Calculated properties

At the MGGAC level, MnNiZn6 in I4/mmm, No. 139 shows a density of states N(E) averaged over approximately E_F ± 0.4 eV of 0.330 states/eV per atom and a maximum site-projected spin moment of 3.500 μB.
At the LDA+SOC level, UIrSi in Pnma, No. 62 (biaxial ε_∥ = +1.5%, (001) plane) shows a density of states N(E) averaged over approximately E_F ± 0.4 eV of 1.830 states/eV per atom, a maximum site-projected spin moment of 0.523 μB and a maximum magnitude of the site-projected orbital moment of 0.593 μB.
At the r2SCAN+rVV10 level, GeTe5 in Cmcm, No. 63 (remark: doubtful) shows a density of states N(E) averaged over approximately E_F ± 0.4 eV of 0.441 states/eV per atom.
At the WC level, CsMnC3N3 in Fm-3m, No. 225 (-1.5% uniaxial strain parallel to [111]) shows a density of states N(E) averaged over approximately E_F ± 0.4 eV of 0.226 states/eV per atom, a spin polarization P close to the Fermi level of -92.71 % and a maximum site-projected spin moment of 1.399 μB.
According to TPSS, Ga3Al3N5P in Pmm2, No. 25 has a density of states N(E) averaged over approximately E_F ± 0.4 eV of 0.040 states/eV per atom.
At the rev-vdW-DF2 level, Sn4Hg4Te3Se5 in Cmm2, No. 35 shows a density of states N(E) averaged over approximately E_F ± 0.4 eV of 0.199 states/eV per atom.
According to r2SCAN, La3Cr2N6 in I4/mmm, No. 139 (magnetic moments reversed on every other (110) plane) has a density of states N(E) averaged over approximately E_F ± 0.4 eV of 0.526 states/eV per atom, a maximum site-projected spin moment of 1.341 μB and an energy referenced to the state obtained from a ferromagnetic (FM) initial guess of 52.77 meV per Cr atom.
At the SOGGA level, Mo4Mn5CrNi2 in C2/m, No. 12 shows a density of states N(E) averaged over approximately E_F ± 0.4 eV of 1.016 states/eV per atom.
At the PBEsol level, Mg2Si in Pnma (at 12 GPa) shows a density of states N(E) averaged over approximately E_F ± 0.4 eV of 0.210 states/eV per atom.
According to rVV10, HfNbS4 in P-3m1, No. 164 (+0.8% uniaxial strain parallel to [1-100]) has a density of states N(E) averaged over approximately E_F ± 0.4 eV of 0.382 states/eV per atom, an elastic strain energy of 0.557 meV/atom and an axial stress under uniaxial loading (tensile positive) of 1.035 GPa.
At the WC level, Ti2Pt8Zn3InGa2 in I4/mmm shows a density of states N(E) averaged over approximately E_F ± 0.4 eV of 0.416 states/eV per atom.
According to PBEsol, Hf2NiCu3AlGa in P3m1, No. 156 (biaxial ε_∥ = +0.75%, (0001) plane) has a density of states N(E) averaged over approximately E_F ± 0.4 eV of 0.428 states/eV per atom, an elastic strain energy of 1.503 meV/atom and a mean biaxial stress (tension positive) of 2.303 GPa.
At the HLE17 level, Mn2Co3Zn in P-3m1, No. 164 shows a density of states N(E) averaged over approximately E_F ± 0.4 eV of 0.824 states/eV per atom, a spin polarization P close to the Fermi level of -64.09 % and a maximum site-projected spin moment of 3.730 μB.
According to r2SCAN+rVV10, UCo2Ni2In in C2221 has a density of states N(E) averaged over approximately E_F ± 0.4 eV of 0.955 states/eV per atom and an energy relative to the Imm2 ordering of -5.926 meV/atom.
At the WC level, NiAu2 in Cmcm (remark: doubtful) shows a density of states N(E) averaged over approximately E_F ± 0.4 eV of 1.161 states/eV per atom.
At the TM level, CsRbAg2Br6 in P4/mmm, No. 123 (P4/mmm-ordered, unlike-pair fraction 33%) shows a density of states N(E) averaged over approximately E_F ± 0.4 eV of 0.256 states/eV per atom.